First-principles data

When C₁₀H₁₂N₂O₈S₂ (P1̄) (under 1 GPa pressure) is calculated with r2SCAN+D3(BJ), the d_max from H to its first coordination shell is 1.080 Å and the relative volume variation is -4.997 %.
When LiLu₂RuO₆ (C2/m) (in the unit cell of LiLa₂RuO₆) is calculated with r2SCAN meta-GGA, the magnetic moment is 0.30 μB per atom.
When CoN (F-43m) (-1% biaxial strain in the (110) plane) is calculated with HSE06 hybrid DFT, the density of states within about 0.2 eV of the Fermi energy is 0.571 states/eV per atom and the avg. Fermi velocity vF is 6.133 10⁵ m/s.
We ran PET-MAD-S 1.6 (machine-learned potential) on Rb3RhH6 (Fm-3m) (at 3 GPa) and found that its volume per atom is 14.8 Å³ per atom.